Crystal; System; Method; Remark; Result
freestanding (001)-oriented tetragonal HfO2 (P42/nmc) thin film with a thickness of 8 cation layers; bare slab, Miller indices for a 3.6 × 3.6 × 5.2 Å cell; HSE06 on r2SCAN+rVV10 geometries; "not checked against measurements; the k-mesh can miss a band edge"; χ (bulk CBM, two-surface average) 2.84 eV
a free-standing (001) film of 6 cation layers cut from polar orthorhombic (Pca21) Hf0.5Zr0.5O2; polar axis c, Hf and Zr in alternate planes, in-plane lattice relaxed, with areas as cut, with 1 × (OH⁻ added on the positive face and H⁺ added on the negative face) per 26 Å² cell; one-shot HSE06 on r2SCAN+rVV10 orbitals and geometries; "not checked against measurements; sensitive to the arrangement of H; the k-mesh can miss a band edge"; "bulk-referenced electron affinity (positive polarization face) 1.73 eV; EA (bulk band edge, negative polar face) 1.54 eV"
freestanding (010)-oriented monoclinic ZrO2 (P21/c) thin film with a thickness of 6 cation layers; HF uptake: 1 per 27 Å² per face; HSE06 on r2SCAN+rVV10 geometries; "not checked against measurements; sensitive to the arrangement of H; the k-mesh can miss a band edge"; χ (bulk CBM, two-surface average) 3.37 eV
a free-standing (001) film of 6 cation layers cut from anatase (I41/amd) TiO2; at -2% biaxial strain, bare; one-shot HSE06 on r2SCAN+rVV10 orbitals and geometries; "not checked against measurements; one-shot gaps come out too wide in this compound; the k-mesh can miss a band edge"; "E_vac − E_CBM averaged over both faces 3.75 eV; calculated bandgap energy (counting any surface states) 3.96 eV"